DFT results

PET-OMAD-S (machine-learned potential) predicts that SnGe (Iba2) has a mixing energy relative to Sn and Ge in the Ia-3 structure of 30.38 meV atom⁻¹.